Computed values

At the optB88-vdW//rev-vdW-DF2 level, H atom adsorbed on Mo(321) at a Cl precoverage of 9.0 nm⁻² (1.11 nm² cell) (remark: the same calculation in rev-vdW-DF2 missed its lab check on clean surfaces) shows a formation energy referenced to gas-phase H2 of -0.38 eV and an adsorption energy difference from the bare surface (positive if weaker) of 0.37 eV. According to PBEsol ΔSCF on r²SCAN+rVV10 geometries, an S atom (bonded to H and C) of gaseous methanethiol (MeSH) (isolated molecule) has a S 2p3/2 CEBE (vs. vacuum, calibrated to one measured line) of 169.50 eV and a S 2p3/2 binding energy shift relative to S bonded to 2 H in gas-phase H2S of -0.70 eV. According to HSE06 on r²SCAN geometries, a Zn atom (bonded to 4 O; 3.96 Å from the defect) at an O vacancy holding one H (charge +1; as H on metal; the missing O was bonded to 2 In and 1 Ga; nearest metals In at 2.0 Å, Ga at 2.0 Å, In at 2.1 Å, Ga at 3.0 Å and In at 3.5 Å) in InGaZnO4 in a low-density amorphous state at 5.24 g/cm³ (remark: such values missed their lab check; a learned potential made the glass) has a ⁶⁷Zn NMR quadrupolar coupling parameter C_Q of 29.9 MHz. At the ωB97M-V//ωB97X-D3(BJ) level, the WOCl3 + HCl abstraction channel of the gas-phase H + WOCl4 reaction (remark: this method missed its lab check on activation energies; strong spin-orbit coupling is left out) shows an enthalpy of the doublet transition state relative to the separated reactants at 298 K of 10.5 kJ mol⁻¹. At the GGA-PBEsol level, the band of the O-H stretch of OH bonded to Si (2 modes per cell) at the reacting site before the step O-H* + Si(nPr)Cl3 → O-SiCl3* + C3H8 on OH-terminated α-cristobalite SiO2(101) with 4.9 single Si-OH groups per nm² (1.6 nm² cell) (remark: such values missed their lab check in r2SCAN+rVV10) shows an intensity-weighted mean harmonic frequency of 3588 cm^-1. At the scalar-relativistic ωB97M-V level, the In + Re system (two neutral atoms in free space) (lowest electronic state found, relative to the separate atoms) (remark: not checked against measurements) shows an energy relative to the separated atoms at R = 0.9 Å of 444.2 eV and an energy relative to the separated atoms at R = 1 Å of 279.0 eV. At the r²SCAN+rVV10 level, the reaction Si-C + H2 → Si-H + H-C of one molecule with one Si-C bond in hydrogen-free a-SiOC containing 9 at.% carbon (Si42C10O64 cell) (at one 1.98 Å bond picked for a low transition state and for a low product, with the attacked Si bonded to 3 O and 1 C, and the leaving C to 4 Si at angles of 108°, 108° and 120° to the bond, at the transition state) (remark: the glass is a bond-switching model; other bonds change too) shows a Bader charge on Si at the site of attack of 3.14 e, a Bader charge on the leaving C atom of -2.67 e, a Bader charge of the molecule-derived attacking H of 0.00 e and a Bader effective charge of the H atom that undergoes transfer of -0.12 e. At the HSE06 on r²SCAN+rVV10 geometries level, HfO2 (polar orthorhombic Pca2₁) doped with Ca on 3.12% of the cation sublattice and charge-balanced by vacancies on 1.56% of O sites (clamped to the polar phase's (111) plane at 0% biaxial strain, in its own lowest orientation, one quasi-random Hf31CaO63 cell) (remark: not checked against measurements) shows a computed energy band gap (counting any defect levels) of 5.21 eV. At the r²SCAN-D4//ωB97X-D3(BJ) level, gas-phase IrCl2⁺ production via e⁻ + IrCl2(NH2) → IrCl2⁺ + NH2 + 2e⁻ (remark: not checked against measurements) shows a thermochemical threshold at 0 K of 12.40 eV. At the HSE06-D3(BJ)//r²SCAN+rVV10 level, the reaction GaCl* + F* + HCl(g) → GaCl2* + HF(g) at a top Ga atom (originally bonded to 3 N and 3 F) on GaN(0001), with three F for every four top Ga atoms (1.40 nm² cell) (remark: not checked against measurements; the polar slab has an unscreened field) shows a reaction energy ΔE for taking up the ligand of -0.55 eV. According to GGA-PBEsol, HfO2 (polar orthorhombic Pca2₁) doped with Sc on 18.8% of the cation sublattice and charge-balanced by vacancies on 4.69% of O sites (stress-free, one quasi-random Hf26Sc6O61 cell) (remark: not checked against measurements; the polar phase is strongly distorted; a more distorted form of the stress-free polar phase is lower) has an a-axis length of 5.165 angstrom, a b-axis lattice constant of 5.035 angstrom and a c of 5.059 angstrom. According to rev-vdW-DF2, an ordered monolayer of the silanetriol C4H12O3Si (O-H* + R-Si(OH)3 → O-Si(OH)2R* + H2O, R = butyl) on hydroxylated α-Al2O3(0001) slab with 15.3 bridging OH per nm² of surface (5.11 molecules per nm², 1 per cell) (remark: not checked against measurements; the silanes aren't cross-linked) has a ΔE_rxn per molecule (vs uncoated surface + gas, negative if favourable) of -0.26 eV and an area-normalised energy of reaction between the uncoated substrate and the vapour (negative when exothermic) of -1.3 eV/nm². According to LC-ωPBE-D3(BJ)/SMD//B3LYP-D4 with no outer waters and a literature proton hydration energy, the acid dissociation H3P2O7⁻ ⇌ H2P2O7²⁻ + H⁺ in aqueous solution (ligand, in any protonation state: pyrophosphate) (remark: the same calculation in ωB97M-V/SMD missed its lab check; the method's mean absolute error on like measurements is 3.8 log units) has a dissociation constant (pKa, 25 °C) of 3.0. At the LAK on r²SCAN geometries level, an O atom (bonded to 1 Ga and 3 Zn at 1.84 to 2.10 Å) in amorphous Ga-Zn-O with Ga:Zn = 1:2 (defect-free, quenched sample 1) (remark: such values missed their lab check; a learned potential made the glass) shows a ¹⁷O C_Q of -1.82 MHz. According to r²SCAN+rVV10, polar o-HfO2 co-doped on the cation sublattice with Gd (3.12%) and Ta (3.12%) (stress-free, one quasi-random Hf30GdTaO64 cell, single domain, axis 1 the long one and 3 along the polarization as counted from fluorite) (remark: not checked against measurements) has a C11 of 399 GPa, a C22 of 413 GPa, a C33 of 398 GPa, a C23 of 134 GPa, a C13 of 117 GPa and a C12 of 155 GPa. According to r²SCAN+rVV10, polar orthorhombic (Pca21) HfO2 with Mg on 6.25% of the cation sites and compensating vacancies on 3.12% of the O sites ((001) film at +2% biaxial strain, one quasi-random Hf30Mg2O62 cell, single domain, axis 1 the long one and 3 along the polarization as counted from fluorite) has a clamped-ion piezoelectric coefficient e33 of 0.48 C/m², an e33 (internal-strain contribution) of -1.88 C/m² and a clamped-ion elastic constant C33 of 428 GPa. According to HSE06 on r²SCAN geometries, an O atom (bonded to 1 In and 2 Ga; 3.96 Å from the defect) at an O vacancy holding one H (charge +1; as H on metal; the missing O was bonded to 3 Ga; nearest metals Ga at 1.7 Å, Ga at 1.9 Å, Ga at 2.0 Å, Zn at 3.5 Å and Zn at 3.5 Å) in amorphous 1:3:2 indium-gallium-zinc oxide (remark: such values missed their lab check; a learned potential made the glass) has a ¹⁷O C_Q of 5.77 MHz. At the PBEsol ΔSCF on r²SCAN+rVV10 geometries level, an O atom (bonded to H and O, and to Ti of the surface) of intact adsorbed H2O2 on bare TiN (100) substrate (coverage 0.86 per nm²) (remark: its lab check passed, but had no case like this; at best metastable, as a reacted form is lower) shows a binding energy of the O 1s photoemission line (zero at the Fermi level, calibrated using one measured line) of 533.49 eV. At the r²SCAN on HSE06 geometries level, B on Si's site next to a vacancy of N in β-Si3N4 in P63/m (charge -1, spin 1/2, on the N site with 3 Si at a mean 1.73 Å, about Cs symmetry, nucleus: N with 3 Si at 1.70 to 1.83 Å, 1.83 Å from the atom with the most spin) (remark: this charge is never the stable one) shows a ¹⁴N nuclear quadrupole coupling constant of -2.24 MHz and a spin density integrated over the atom's Voronoi cell of 0.088 electrons. At the r²SCAN ΔSCF on HSE06 geometries level, a Zn atom (bonded to 1 H at 1.90 Å and 3 O at 1.91 to 1.99 Å; bonded to the added H; 1.1 Å into the amorphous InGaZnO4 from the interface) at an O vacancy with added H (charge +1; 0.4 Å into the amorphous SiO2 from the interface) in a stack of a-SiO2/a-InGaZnO4 stack (remark: atoms' shifts narrowly missed their lab check; one small model of the interface) shows a ΔBE(Zn 2p) vs. the interior mean of defect-free amorphous InGaZnO4 of 0.66 eV. At the ωB97M-V/SMD//B3LYP-D4 level, the third transition state in the aqueous cleavage of the B-N bond of B(OH)2-NHBH2 (a cluster model of boron nitride) by HF with H3O⁺ (3 further explicit waters, etchant at 1 mol/L, its parts already together, associative path; at this point: H transfer) shows a Wiberg bond order between the central B and the leaving N of 0.67, an intrinsic atomic orbital partial charge on the central boron atom of 0.96 e and a partial charge on the leaving nitrogen from intrinsic atomic orbital analysis of -0.83 e. At the r²SCAN+rVV10//PBE0-D3(BJ) level, the gas-phase reaction Hf(CH3O)(MeCp)2(CH3) → Hf(CH3O)(MeCp)2 + CH3 (remark: not checked against measurements) shows a molar reaction enthalpy at 298 K of 253.3 kJ mol⁻¹. According to r²SCAN ΔSCF on r²SCAN+rVV10 geometries, a C atom (bonded to 3 H and C; C-C 1.52 Å; 3.0 Å above the adsorbate-free surface's top heavy atom) of intact adsorbed AlEt3 on clean Ir(111) (coverage 0.98 per nm²) (remark: its lab check passed, but had no case like this; partly dissociated, with a bond stretched by over 18%) has a binding energy of the C 1s photoemission line (zero at the Fermi level, calibrated using one measured line) of 284.04 eV. According to DFT-LDA, HfO2:Ti (Pca2₁, Ti on 3.12% of cation sites) (stress-free, one quasi-random Hf31TiO64 cell, uniform polarization reversal with the polar and spacer layers swapping roles) (remark: not checked against measurements) has a barrier height for polarization switching of 124.5 meV per formula unit, a ΔE between final and initial polarization states, E_final − E_initial, with dopants kept on their original sites of 0.0 meV per formula unit and a spontaneous polarization P_s (half the switched charge along c) of 57.2 μC/cm². At the ωB97M-V//r²SCAN+rVV10 level, tricarbonyl(2,3-dimethylbutadiene)ruthenium adsorbed on a-HfO2 (6.7 OH/nm²) (1.19 nm² cell) (remark: not checked against measurements; one patch of a glass that a learned potential made) shows a molecular ΔE_ads (negative for binding) of -1.18 eV. At the harmonic transition-state theory on r²SCAN+rVV10//rev-vdW-DF2 level, the reaction SiH4* + F* → SiH3* + HF* on Si-terminated C49-TiSi2(021) (axes a < c < b) (remark: the same calculation in rev-vdW-DF2 missed its lab check on barriers; a lower path, on which other bonds change too, may exist) shows a log10 of the forward rate coefficient in s⁻¹ per surface site at 200 °C, for unit coverages of the reactants of -1.6, a log10 of the forward rate coefficient in s⁻¹ per surface site at 300 °C, for unit coverages of the reactants of 1.0, a log10 of the forward rate coefficient in s⁻¹ per surface site at 400 °C, for unit coverages of the reactants of 2.9 and a 300 °C reverse rate constant per site at unit coverages, log10(k/s⁻¹) of 4.0. At the ωB97M-V//ωB97X-D3(BJ) level, the gas-phase DEA reaction GaCl2(OCH2CF3) + e⁻ → GaCl(OCH2CF3) + Cl⁻ (remark: not checked against measurements) shows a thermochemical threshold at 0 K of 0.63 eV. According to scalar-relativistic LDA, the Cl + Pt system (two neutral atoms in free space) (lowest electronic state found, relative to the separate atoms) (remark: not checked against measurements) has an energy relative to the separated atoms at R = 0.3 Å of 7698.9 eV, an energy relative to the separated atoms at R = 0.35 Å of 5164.4 eV, an energy relative to the separated atoms at R = 0.4 Å of 3574.6 eV, an energy relative to the separated atoms at R = 0.45 Å of 2523.5 eV, an energy relative to the separated atoms at R = 0.5 Å of 1820.7 eV and an energy relative to the separated atoms at R = 0.6 Å of 1012.0 eV. According to HISS, the V_Si-N_Si complex in diamond cubic elemental silicon in Fd-3m, no. 227 (net spin 0 μB at charge +1 and 1 μB at charge 0) (remark: such values missed their lab check) has an emission FWHM at 0 K for hole capture in charge state 0 of 0.08 eV. At the r²SCAN level, an O atom (bonded to 2 In and 2 Ga; 2.82 Å from the defect) at an O vacancy holding one H (charge -1; as H on metal; the missing O was bonded to 3 In and 1 Zn; nearest metals In at 2.2 Å, In at 2.2 Å, Zn at 2.3 Å, In at 2.3 Å and Ga at 3.2 Å) in amorphous In-Ga-Zn oxide (In:Ga:Zn = 4:2:3) (remark: not checked against measurements; a learned potential made the glass; it may ionize in a larger cell; metals trap two of the electrons, and in HSE06 such forms are almost never as stable as charge +1; without the cell's charged background, about 0.2 eV higher per unit of positive charge; with the core hole its sign may differ) shows an O 1s BE shift (initial state only) vs. mean O BE of the defect-free film of 0.57 eV and an initial-state O 1s core-level binding energy shift relative to the same atom in the defect-free structure of 0.38 eV. At the collision-limit rate theory on ωB97M-V//ωB97X-D3(BJ) level, the gas-phase ligand exchange InCp + AlH3 → InH + AlH2Cp (remark: not checked against measurements; no saddle was found, and the real rate may be far lower; one step's saddle wasn't found in DFT) shows an upper bound on log₁₀(k_∞/k_coll) at 100 °C of -10.1, an upper bound on log₁₀(k_∞/k_coll) at 200 °C of -7.8, an upper bound on log₁₀(k_∞/k_coll) at 300 °C of -6.4 and an upper bound on log₁₀(k_∞/k_coll) at 400 °C of -5.4. At the rev-vdW-DF2 level, an ordered monolayer of the thiol C18H38S (R-SH → RS* + ½ H2, R = octadecyl) on clean Pt(111) (4.28 molecules per nm², 2 per cell) shows a no. of gauche bonds in tails of 0 per cell, a mean molecule–substrate bond count of 2 per molecule and a mean d(S_mol–Pt_surf) of 2.32 angstrom.